Calculated properties

K₂MgSiTe₄ (I4̄); PET-MAD-S 1.6 (machine-learned potential) (remark: doubtful: the cell is unstable against strain in DFT); elastic constant C11 44.83 GPa; elastic constant C12 14.82 GPa; elastic constant C13 14.15 GPa; elastic constant C33 18.41 GPa; elastic constant C44 8.95 GPa